LiTaO2 in P6_3/mmc / DFT (r2SCAN) / E_f(V_O) at the surface: 5.88 eV
PbGa4O7 in Pmn2_1 / DFT (r2SCAN) / E_f(V_O) at the surface: 2.51 eV
ilmenite-type MnVO3 in P-1, element: O, face: (1 0 -1) / r2SCAN+U / E_f(V_O) at the surface: 3.85 eV
Zn4V2O9 in P2_1 / r2SCAN+U / E_f(V_O) at the surface: 3.67 eV
MnRh2O4 in Fd-3m, element: O, face: (1 0 0) / r2SCAN+U / E_f(V_O) at the surface: 2.92 eV
Ti8O13 in R-3 / r2SCAN+U / E_f(V_O) at the surface: 4.71 eV
wolframite-type magnesium tungstate / r2SCAN+U / E_f(V_O) at the surface: 5.39 eV
calcite-type vanadium borate in R-3c, element: O, u: V 3 / r2SCAN+U with 3 eV on V / E_f(V_O) at the surface: 4.04 eV
MnNb2O6 in Pbcn, element: O, face: (1 1 0) / r2SCAN+U / E_f(V_O) at the surface: 5.29 eV
BaCu8Mg2V6O26 in Pm / r2SCAN+U / E_f(V_O) at the surface: 1.43 eV
praseodymium orthovanadate in I4_1/amd / DFT (r2SCAN) / E_f(V_O) at the surface: 5.01 eV
La5V2O12 in C2 / r2SCAN+U / E_f(V_O) at the surface: 3.61 eV